DFT results

DD-PBE0 gives the N_O defect in a-In-Ga-Zn-O with a cation ratio of In:Ga:Zn = 2:1:1 (first shell of the O site before the defect is introduced: Zn at 1.97 Å, In at 2.16, 2.18 and 2.26 Å) (remark: a learned potential made the glass; not checked against measurements, and a related check on crystals missed; one site in one model) an energy of reaction of ½N2 with the oxygen vacancy of charge 0 to give a filled site of charge -1 (Fermi level at the bottom of the conduction band, negative if energetically favourable) of 0.10 eV and an energy of reaction of ½N2 with the oxygen vacancy of charge +2 to give a filled site of charge -1 (Fermi level at the bottom of the conduction band, negative if energetically favourable) of -0.32 eV. r2SCAN predicts that Cl on O's site in amorphous Ga-Zn oxide (Ga:Zn = 1:5) (mean over sites) (remark: a learned potential made the glass; not checked against measurements) has an energy of reaction of ½Cl2 with the oxygen vacancy of charge 0 to give a filled site of charge +1 (Fermi level at the bottom of the conduction band, negative if energetically favourable) of -2.04 eV and an energy of reaction of ½Cl2 with the oxygen vacancy of charge +2 to give a filled site of charge +1 (Fermi level at the bottom of the conduction band, negative if energetically favourable) of -2.44 eV.